DFT results

GaInZnO4 (R3m), substitutional Cr on the Zn site, ordered model, charge +2, 2 unpaired electrons by r²SCAN => distance between Cr and its 3 nearest O neighbours 1.80 angstrom, stretching force constant between chromium and each of its 3 nearest oxygen atoms 14.8 eV/Å², interatomic distance r(Cr–O) to the 4th closest O atom 1.88 angstrom, spring constant along the line from chromium to the 4th closest oxygen atom 7.4 eV/Å², interatomic distance r(Cr–O) to the 5th closest O atom 2.18 angstrom, spring constant along the line from chromium to the 5th closest oxygen atom -0.6 eV/Å²
beta-Si3N4 (P63/m), Ir at an interstitial site, net spin 1 μB at charge 0 and 0 μB at charge -1 by r²SCAN => ΔQ in the one-dimensional configuration coordinate diagram (0/-1) 5.76 amu^½ Å, largest single-atom relaxation between charge states 0 and -1 0.36 angstrom
a-SiO2 with CH3 bonded to surface Si at 4.1 groups/nm², O atom (in a molecule with no bond to the surface; bonded to S; one of 2 alike) of intact adsorbed MeSO3H, coverage 0.69 per nm² by r2SCAN on r2SCAN+rVV10 geometries (remark: one small patch, and a learned potential made the glass) => net Bader charge of the oxygen atom in the ground state -1.33 e, Bader atomic charge q(O) in the core-hole final state, hole charge counted -0.73 e, adsorbate's uptake of Bader electrons in response to core ionisation (overstates the charge transfer) 0.08, max–min spread in initial-state O 1s chemical shifts among like atoms 0.05 eV
4H-SiC, Ar at an interstitial site by DD-RSH-CAM (remark: the carriers may be the host's own; a lower state may be missing; a charge may not be stable; this method missed its lab check) => trap level Et − Ev (2+/+) 1.53 eV, trap depth Ec − Et (2+/+) 1.81 eV, trap level Et − Ev (+/0) 1.72 eV, trap depth Ec − Et (+/0) 1.61 eV